Calculated properties

Task: estimate the DFT-PBEsol result for Ni<sub>9</sub>Co<sub>3</sub>Fe<sub>2</sub>Mn<sub>2</sub> in #25.
Answer: density of states within about 0.4 eV of the Fermi energy 1.042 states/eV per atom, spin polarization near the Fermi level -7.23 % and largest on-site spin moment 2.776 Bohr magnetons

Task: estimate the r2SCAN+D3(BJ)-ATM result for a molybdenum-on-niobium substitution (Mo<sub>Nb</sub>) (site 2 of 4) in Nb<sub>4</sub>VO<sub>12</sub> in #1 (1 in 8).
Answer: total spin magnetic moment of the cell 3 Bohr magnetons and largest on-site spin moment 1.399 Bohr magnetons